When rhombohedral Cu3 S3 Se1 V1 in R3m is calculated with r2SCAN, the density ρ is 4.330 g/cm³, the mean nearest-neighbour (NN) spacing is 2.248 angstrom, the a is 7.750 angstrom, the length of lattice vector c is 9.219 angstrom, the mean separation ⟨d⟩ between selenium and its 4 closest neighbors is 2.400 angstrom and the mean separation ⟨d⟩ between sulfur and its 4 closest neighbors is 2.263 angstrom.
When a neutral Cu-on-B antisite (site 2 of 4) in Li6CuB4O10 in P1 (42-atom cell) is calculated with PBEsol+DMFT (remark: doubtful: the result may have an error that comes from the set-up or the analysis), the max. long-lived d moment (PM state) is 0.826 Bohr magnetons and the largest instantaneous d-electron local moment is 0.921 Bohr magnetons.
We ran HSEsol on Mg(Al) in monoclinic AlNbO₄ (aluminum orthoniobate) in P2/c (sublattice concentration 1/8) and found that its calculated electronic gap between occupied and empty levels is 0.000 eV.
When Zr(W) in tetragonal ordered W₀.₅Mo₀.₅Ni in P4/mmm (sublattice concentration 1/8) is calculated with PBEsol, the substitutional energy is -0.81 eV.
When Cs(Ba) in monoclinic Ba1 Mn1 S4 Y1 in P2₁/m (sublattice concentration 1/4) is calculated with PBEsol, the a is 6.421 angstrom, the unit-cell parameter b is 6.156 angstrom, the length of lattice vector c is 8.605 angstrom, the ⟨d⟩ from the doped site to its 8 NNs is 3.337 angstrom and the lattice volume change on a per-atom basis is 1.901 %.
When the (11-20) hexagonal Hf1 Mo1 N2 surface in P-6m2 (film thickness 5.9 Å) is calculated with r2SCAN, the density of electronic states g(E) within roughly 0.2 eV on either side of the Fermi level is 0.566 states/eV per atom.
We ran r2SCAN on Y2Ag2SeSTe2 in Cm and found that its alloy formation enthalpy from the R-3m parent compounds YAgSeTe and YAgSTe is 8.716 meV/atom.
When Cu(Ni) in cubic La6 Ni1 Sn2 in Fm-3m (sublattice concentration 1/4) is calculated with PBEsol, the density of electronic states g(E) within roughly 0.4 eV on either side of the Fermi level is 1.011 states/eV per atom.
We ran LDA on rhombohedral Ge1 Sb3 in R-3m and found that its density of electronic states g(E) within roughly 0.4 eV on either side of the Fermi level is 0.372 states/eV per atom, its elastic tensor component C11 is 94.00 GPa, its elastic tensor component C12 is 44.02 GPa, its elastic tensor component C13 is 24.79 GPa, its elastic tensor component C33 is 45.76 GPa and its elastic tensor component C44 is 1.17 GPa.
When Ni(Cu) in CuAu-ordered copper aluminum selenide (sublattice concentration 1/8) is calculated with vdW-DF2 (remark: doubtful: it includes the strain energy of another functional's geometry), the substitutional energy is 0.55 eV.
We ran BEEF-vdW on monoclinic Hf4 N4 Ti1 V1 in Cm and found that its volume is 12.9 A^3/atom.
We ran optB88-vdW on the (100) surface plane of orthorhombic Li₂SnO₃ (lithium metastannate) in Cmc2₁ (film thickness 10.1 Å) (remark: doubtful: it includes the strain energy of another functional's geometry) and found that its surface energy is 0.79 J/m².